Calculated properties

In1 O6 Sb1 Ti1 (space group #163); r²SCAN; mean atoms-in-molecules (AIM) charge on In: 2.07 e; mean atoms-in-molecules (AIM) charge on Ti: 2.36 e; mean atoms-in-molecules (AIM) charge on Sb: 3.08 e; mean atoms-in-molecules (AIM) charge on O: -1.25 e